| Formula | Symmetry | System | Functional | Mean atomic volume [Å3/atom] |
|---|---|---|---|---|
| Na₂SrSeS | P-3m1, trigonal | SL with (m, n) = (4, 4) | PBEsol | 25.6 |
| MoRh | P4/mmm, tetragonal | - | r²SCAN | 14.5 |
| Cs₂LaScCd₂S₆ | Amm2, orthorhombic | SL with (m, n) = (2, 2) | r²SCAN | 29.2 |
| Fr2ZnCdAs2 | P-6m2 | 1 + 1 superlattice | HSE06 | 34.6 |
| LaYAl₂O₆ | P4/mmm, tetragonal | SL with (m, n) = (2, 2) | LDA | 10.1 |
| HfCrCu6 | P4/mmm | 1 + 1 superlattice | r²SCAN | 13.5 |
| Zn2SeS | P3m1 | 4 + 4 superlattice | SevenNet-0 (machine-learned potential) | 21.9 |
| AgAu | P4/nmm, tetragonal | SL with (m, n) = (2, 2) | r²SCAN | 17.6 |